First-principles data

Interstitial H complexed with F on the O site in alpha-quartz SiO2 (charge -1, spin 1/2, about C1 symmetry, nucleus: O with 2 Si at 1.61 to 1.65 Å, 1.65 Å from the atom with the most spin) was studied in DD-PBE0 on HSE06 geometries (remark: this charge is never the stable one), where its isotropic ¹⁷O hyperfine coupling a equals -14.2 MHz, its axial ¹⁷O hyperfine coupling b (A∥ = a + 2b) equals -2.39 MHz, its quadrupole coupling eQVzz/h of ¹⁷O equals -5.97 MHz and its net spin on the atom (in its Voronoi cell) equals 0.014 electrons.
La on the Zn site in ZnInGaO4 [R3m, no. 160] (ordered structure, +1 charge state, defect concentration 1×10²⁰ cm⁻³, electron-phonon scattering neglected) was studied in r2SCAN + T-matrix and Boltzmann transport (remark: this method missed its lab check on dopants that give free carriers; the defect's scattering is probably a little low; the real, disordered material conducts heat much less well), where its mean phonon-defect scattering rate from the force-constant change alone (0.5 THz) equals 0.28 ns⁻¹, its mean phonon-defect scattering rate from the force-constant change alone (1 THz) equals 5.1 ns⁻¹, its mean phonon-defect scattering rate from the force-constant change alone (1.5 THz) equals 71 ns⁻¹, its mean phonon-defect scattering rate from the force-constant change alone (2 THz) equals 190 ns⁻¹, its mean phonon-defect scattering rate from the force-constant change alone (3 THz) equals 82 ns⁻¹ and its mean phonon-defect scattering rate from the force-constant change alone (4 THz) equals 41 ns⁻¹.